Computed values

r2SCAN+rVV10 gives triclinic C14H24Ag2F4O4S4 (P-1) a hole density-of-states effective mass of 4.4 m_e, a hole effective density of states (Nv) at 300 K of 2.3e+20 cm^-3 and a valence-band separation E_v1 − E_v2 of 0.09 eV.

r2SCAN+rVV10 gives monoclinic strontium gallium chloride SrGa2Cl8 (P2/c) a hole density-of-states effective mass of 4.8 m_e, a hole effective density of states (Nv) at 300 K of 2.6e+20 cm^-3 and a valence-band separation E_v1 − E_v2 of 0.00 eV.

r2SCAN+rVV10 gives monoclinic nickel dithiocyanate (C2/m) a hole density-of-states effective mass of 2.1 m_e, a hole effective density of states (Nv) at 300 K of 7.6e+19 cm^-3 and an energy offset ΔE to the next same-spin valence band of 0.12 eV.

r2SCAN+rVV10 predicts that Y(HSeO3)(SeO3)·2H2O (P212121) has a hole density-of-states effective mass of 7.2 m_e, a hole effective density of states (Nv) at 300 K of 4.8e+20 cm^-3 and a valence-band separation E_v1 − E_v2 of 0.00 eV.